Calculated properties

We ran r2SCAN on O2 as a molecular interstitial in an amorphous InGaZnO4 model obtained by cooling at 270 K ps⁻¹ (at the edge of a void, where it stays an S = 1 O2 molecule at net charge 0, one O with no metal neighbor and the other attached to In at 2.59 Å) (remark: a learned potential made the glass; not checked against measurements, and a related check on crystals missed; one site in one model; in a larger cell the conduction band may take its electrons) and found that its effective two-electron correlation energy (U_eff) is 0.91 eV.